First-principles data

Crystal	Space group	Case	Functional	Remark	Result	experiment
Sr2N2Cl	C2/c	-	DFT (PBEsol)	-	formation energy -1.3 eV/atom	-
barium strontium zirconium oxide BaSr<sub>2</sub>Zr<sub>3</sub>O<sub>9</sub>	P4/mmm	-	MACE-MPA-0+D3(BJ) (machine-learned potential)	-	formation energy -3.4 eV/atom	-
Pt-Ag-Cu compound PtAg<sub>2</sub>Cu<sub>3</sub>	P-6m2	-	r2SCAN meta-GGA	-	volume 14 Å³/atom	-
Ca<sub>3</sub>BaH<sub>4</sub>N<sub>4</sub>	I4mm	-	TPSS	doubtful: the cell and its end members may not have kept one structure	energy of mixing from BaHN and CaHN in the I4mm structure 49.88 meV/atom	-
calcium zirconium tin nitride Ca<sub>2</sub>ZrSnN<sub>4</sub>	P2/m	under 2 GPa pressure	HSE06 hybrid DFT	-	lattice constant a 5.706 Å; lattice constant b 3.272 Å; lattice constant c 5.902 Å; density 5.540 g/cm³; mean distance to the nearest neighbour 2.281 Å; shortest distance from Ca to its first shell of neighbours 2.438 Å	-
NaAgS	P63/mmc	-	PBEsol+D3(BJ)	doubtful: it relaxed to a cell whose proportions differ from the given one's by over 8%	formation energy -0.7 eV/atom	-
Ta-Zr-Mn compound TaZr<sub>2</sub>Mn	Immm	in the TaNb<sub>2</sub>Mn lattice	HSE06 hybrid DFT	-	lowest optical phonon at the zone centre (negative if imaginary) 100.9 cm⁻¹	-
Rh-In compound RhIn<sub>2</sub>	I4/mcm	-	SevenNet-0 (machine-learned potential)	-	lowest optical phonon at the zone centre (negative if imaginary) 52.11 cm⁻¹	-
Li<sub>10</sub>N<sub>3</sub>Br	P-6m2	+1% isotropic strain within the (0001) plane	TASK	-	calculated band gap 2.4 eV	-
L12 MnNi3	Pm-3m	-	PET-OMat-S (machine-learned potential)	without LO-TO splitting	highest zone-center phonon 287 cm-1	-
Zn<sub>2</sub>K<sub>2</sub>RbCsO<sub>4</sub>	Amm2	-	DFT (PBEsol)	-	mean electronic relative permittivity 3.034; long-wavelength refractive index (mean over directions) 1.742	-
CoPd	P4/mmm	-	DFT (PBEsol)	-	magnetic moment 1.1 μB/atom	CoPd (phase not stated): saturation moment per atom = 1.16 μB